Calculated properties

According to PBEsol, orthorhombic ScPO4 (Cmmm) (remark: without LO-TO splitting) has a highest phonon wavenumber at q = 0 (without LO–TO splitting) of 860 1/cm.
According to r²SCAN, triclinic CuAgZnSiSTe3 (P1) (-0.8% biaxial strain parallel to (001)) (remark: without LO-TO splitting) has a highest phonon wavenumber at q = 0 (without LO–TO splitting) of 428 1/cm.